Calculated properties

| compound | symmetry | system | method | remark | result |
|---|---|---|---|---|---|
| W₂Ir₉Ni | No. 123 | neutral Ir-on-Ni antisite defect, 48-atom cell | r²SCAN+rVV10 | - | D(E) averaged from about 0.4 eV below to about 0.4 eV above EF 0.682 states/eV per atom |
| RuRh | No. 164 | (0001) slab, 17.1 Å film | r²SCAN+SOC | - | work function Φ 5.1 eV |
| HgO | No. 15 | neutral H at an interstitial site, 36-atom cell, Hg-rich | PET-MAD-S 1.6 (machine-learned potential) | doubtful: it includes the strain energy of another functional's geometry | ΔEf -0.3 eV |
| Sr₂SCl₂ | No. 12 | - | HSE06+D3(BJ) | - | volume per atom 28 Å3/atom |
| AuBO2 | C2/c | - | BLYP+D3(BJ) | doubtful: it relaxed to a cell whose proportions differ from the given one's by over 8% | formation energy per atom -1.4 eV/atom |
| KTl₂Br₃ | No. 71 | (010) slab, 6.5 Å film | PBEsol | - | electron affinity χ 2.2 eV |
| HfPdSi | No. 62 | Zr substitutional on Hf, 1 in 16 | SG4 | - | computed HOMO-LUMO gap 0.000 eV |
| Bi₂O₂BrI | No. 99 | sheet, 2 layers | LDA | - | direction-averaged hole mass mh (harmonic mean) 0.475 mₑ |
| CsTe₄ | No. 14 | neutral vacant Te site (site 2 of 4), 40-atom cell, Cs-rich | PBEsol | - | ΔEf 0.2 eV |
| CaLa₂SbN | No. 123 | neutral O at an interstitial site, 30-atom cell, from the pure elements | GAM | doubtful: it includes the strain energy of another functional's geometry | ΔEf -2.8 eV |
| GeSi₄C₄Sn | No. 8 | Ga substitutional on Ge, 1 in 5 | PBEsol | - | substitutional energy -0.1 eV |
| TaSiP | P4/nmm | (100) surface, 5.1 Å film | mBEEF | doubtful: it includes the strain energy of another functional's geometry | E_surf 2.2 J/m^2 |
| ZrMo₃S₈ | No. 44 | - | GFN1-xTB (tight binding) | doubtful: it relaxed to a cell whose proportions differ from the given one's by over 8% | D(E) averaged from about 0.4 eV below to about 0.4 eV above EF 0.353 states/eV per atom |
| hexagonal Gd₂O₂S | - | (101̄1) slab, 5.9 Å film | HISS | - | electron affinity χ 1.4 eV |
| RbMnP | No. 129 | (101) slab, 14.5 Å film | HSE12s | - | magnetic moment 1.5 μB per atom |
| rhombohedral CrCl₃ | - | sheet, 2 layers | HSE06 | - | maximum local spin moment 3.006 μ_B |
| CaY₂Se₄ | No. 74 | (110) slab, 5.8 Å film | HSE06 | - | electron affinity χ 2.9 eV |
| AuTlS₂ | No. 127 | (100) slab, 7.4 Å film | vdW-DF3-opt2 | - | computed Eg 0.4 eV |
| NbW | No. 65 | (010) slab, 4.5 Å film | HSE06 | - | computed Eg 0.0 eV |
| Cd₂HgS₂Te | No. 44 | (010) slab, 12.9 Å film | optB86b-vdW | doubtful: it includes the strain energy of another functional's geometry | E_surf 0.5 J/m^2 |
| Y₂Cr₃FeCo₂C₂ | No. 69 | - | PET-OMat-S (machine-learned potential) | not the ground state | formation energy per atom 0.1 eV/atom |
| Nb | - | substitutional Ce impurity, 1 in 32 | r²SCAN+SOC | - | D(E) averaged from about 0.4 eV below to about 0.4 eV above EF 1.352 states/eV per atom |
| Cs₂GeCl₅I | No. 107 | - | PBEsol | - | K0 12 GPa |
| Mg2PdAu6 | C2/m | - | PET-OMat-S (machine-learned potential) | - | K0 115 GPa |
| Y₄BiTe₃ | No. 139 | - | MACE-MPA-0 (machine-learned potential) | - | K0 56 GPa |
| NbCoAl | No. 62 | - | PBEsol | - | D(E) averaged from about 0.4 eV below to about 0.4 eV above EF 0.758 states/eV per atom |
| Y₆CSe₃S₂ | No. 12 | (010) slab, 11.6 Å film | optB86b-vdW | - | work function Φ 3.1 eV |
| Fe₂Pd₄SeS₃ | No. 8 | - | r2SCAN | doubtful: it includes the strain energy of another functional's geometry | formation energy per atom -0.2 eV/atom |
| PuOF | No. 129 | (100) slab, 5.9 Å film | HISS | - | magnetic moment 1.7 μB per atom |
| ordered PbS₀.₅Se₀.₅ | No. 141 | (110) slab, 8.5 Å film | HISS+SOC | doubtful: it includes the strain energy of another functional's geometry | E_surf 0.2 J/m^2 |
| Mg2Rh6C | Fm-3m | (111) surface, 4.5 Å film | PBEsol | - | D(E) averaged from about 0.2 eV below to about 0.2 eV above EF 1.296 states/eV per atom |
| Co₄ZnGa₃ | No. 123 | (110) slab, 4.0 Å film | PBEsol | - | D(E) averaged from about 0.2 eV below to about 0.2 eV above EF 1.280 states/eV per atom; DOS spin polarization near EF -64.80 %; maximum local spin moment 1.351 μ_B |